Calculated properties

mBEEF run on Sc2Au3In in No. 164 (remark: doubtful: it includes the strain energy of another functional's geometry) finished: enthalpy of formation = -0.86 eV per atom
r2SCAN run on Hf2Ta2NbC5 in No. 139 finished: enthalpy of formation = -0.90 eV per atom
PBEsol run on Zn3HgSSe3 in No. 6 finished: enthalpy of formation = -0.54 eV per atom
LDA run on Cs2KI3 in No. 164 finished: enthalpy of formation = -1.98 eV per atom
MS-PBEl run on ThOsSi3 in No. 107 (remark: doubtful: it includes the strain energy of another functional's geometry) finished: enthalpy of formation = -0.58 eV per atom
SevenNet-l3i5+D3(BJ) (machine-learned potential) run on SnHgSe2 in No. 160 finished: enthalpy of formation = -0.16 eV per atom
vdW-DF2 run on TiIrP in No. 189 (remark: doubtful: it includes the strain energy of another functional's geometry) finished: enthalpy of formation = -0.67 eV per atom
r2SCAN+SOC run on TiV2Sn in No. 131 finished: enthalpy of formation = -0.14 eV per atom
r2SCAN run on Mg3NiPd2Ga3 in P-62m finished: enthalpy of formation = -0.50 eV per atom
HSE06 run on Fr2Se3 in No. 36 finished: enthalpy of formation = -0.86 eV per atom
optB86b-vdW run on LaPd4In2 in No. 139 (remark: doubtful: it includes the strain energy of another functional's geometry) finished: enthalpy of formation = -0.69 eV per atom
HSE06 run on CaLaZn in No. 107 (remark: doubtful: it includes the strain energy of another functional's geometry) finished: enthalpy of formation = -0.17 eV per atom
r2SCAN+rVV10 run on Ti5In4Al in P4/mmm (remark: doubtful: it includes the strain energy of another functional's geometry) finished: enthalpy of formation = -0.31 eV per atom
PBEsol run on MgZn3O4 in No. 139 finished: enthalpy of formation = -1.72 eV per atom
SevenNet-0 (machine-learned potential) run on Ca3Sn5 in No. 63 finished: enthalpy of formation = -0.56 eV per atom
rSCAN run on Ba8Ag2AsP in C2/m (remark: doubtful: it includes the strain energy of another functional's geometry) finished: enthalpy of formation = -0.55 eV per atom